Simulation summary

feldspar-type SrGa2Si2O8, interstitial hydrogen atom (H_{i}), optimal growth conditions for forming the defect by r2SCAN with HSE06 band edges => formation energy with Fermi level at valence band top (charge +1) -2.46 eV, formation energy with Fermi level at valence band top (charge -1) 5.54 eV
Nb2Se9 [P-1], (01-1) surface, outermost layer 3 Se, subsurface 2 Se by r2SCAN+rVV10 => outer atoms move out from slab middle (Se) 0.01 Å
m-hafnium oxide, aluminum–tin complex (Al_{Hf}–Sn_{Hf}) by r²SCAN (remark: the host may rearrange around Al_Hf–Sn_Hf(+1)) => transition level above valence band (+1/0) 0.01 eV
LuMoO4 [C2/c], (010) surface, outermost layer 2 O, subsurface Lu by r2SCAN+U => surface energy 0.88 J/m2
Rh0.75Sb1.25Se3 [P1], configurationally random alloy by r2SCAN+rVV10 (remark: The cell didn't keep the structure that is given, since its atoms moved up to 1.3 Å from their sites, so its values are those of a distorted form) => formation energy -0.30 eV/atom
LiH2C5O4 [P-1], neutral O vacancy, site 2i at 0.3 0.58 0.34, O-rich by r²SCAN => unrelaxed formation energy 5.85 eV, change of net moment 0.0 μB
Ni9AlB8 [Cmcm], (001) surface, ending in half a plane of Ni over 2 B by r²SCAN => tensile surface stress averaged over directions 4.0 N/m
Ge3F8 [P21/c], (10-2) surface, outermost layer GeF, subsurface F, from the bulk band edges by HSE => ionization potential 8.08 eV
SrTe3O8 [P42/m] by r2SCAN with HSE06 band edges => p type limit above valence band 1.12 eV, n type limit below conduction band 1.61 eV
Zn2Ti3O8 [P4332], (110) surface, ending in half a plane of Ti2O4 over 2 O, from the bulk band edges by r²SCAN => ionization potential 8.13 eV
In2Ti2O7 [C2/m] by r2SCAN with HSE06 band edges (remark: only lower bounds) => p type limit above valence band 2.13 eV, n type limit below conduction band 0.10 eV
zinc-blende gallium antimonide [F-43m], tellurium–vacancy complex (Te_{Sb}–V_{Sb}) by HSE (remark: the host may rearrange around Te_Sb–v_Sb(+2); Te_Sb–v_Sb can rearrange into a lower defect; shallow levels aren't counted) => highest stable charge 2 e